When the reaction O-H* + O-Al(OMe)2* → (O)2Al(OMe)* + MeOH (later ligand exchange; following O-H* + Al(OMe)3 → O-Al(OMe)2* + MeOH; the grafted Al is bonded to one O and one OH of the surface) on amorphous SiO2 surface with 4.1 OH groups per square nanometer (1.45 nm² surface cell) is calculated with HSE06-D3(BJ)//r2SCAN+rVV10 (remark: one patch of a glass that a learned potential made), the E_LUMO − E_vac of the slab after reaction, with any gaseous byproduct removed is -1.75 eV.